DFT results

Formula & Symmetry & System & Theory & Remark & Fermi-contact hyperfine coupling a for silicon-29 [MHz] & Axial component b of the ²⁹Si hyperfine tensor (A∥ = a + 2b) [MHz] \\
\hline
diamond cubic elemental silicon & Fd$\bar{3}$m & Au–Bi complex ($\mathrm{Au_{Si}}$–$\mathrm{Bi_{Si}}$), charge -1, spin 1/2, about C1 symmetry, nucleus: Si with 4 Si at 2.36 to 2.37 Å, 5.93 Å from the atom with the most spin & DD-PBE0 on HSE06 geometries & the isotropic part lacks core polarization & -16.3 & -3.59 \\
4H-SiC & P63mc & Be on Si's site next to Sc on Si's site, 4H polytype, charge -2, spin 1/2, on the hexagonal site of Si and the quasi-cubic site of Si, about Cs symmetry, nucleus: Si with 4 C at 1.83 to 1.90 Å, 1.83 Å from the atom with the most spin, mean of 2 alike & r2SCAN on HSE06 geometries & the isotropic part lacks core polarization & 29.3 & 0.36 \\
α-quartz silicon(IV) oxide & - & S–vacancy complex ($\mathrm{S_{O}}$–$\mathrm{V_{O}}$), charge +1, spin 1/2, about C1 symmetry, nucleus: Si with 2 O at 1.61 to 1.63 Å and 1 S at 2.10 Å, with the most spin & r2SCAN on HSE06 geometries & this charge is never the stable one; the isotropic part lacks core polarization & -1045 & -57.8 \\
beta-trisilicon tetranitride & - & C–Ge complex ($\mathrm{C_{Si}}$–$\mathrm{Ge_{Si}}$), charge +1, spin 1/2, about C1 symmetry, nucleus: Si with 4 N at 1.72 to 1.73 Å, 1.72 Å from the atom with the most spin & r2SCAN on HSE06 geometries & the isotropic part lacks core polarization & 30.7 & 0.70 \\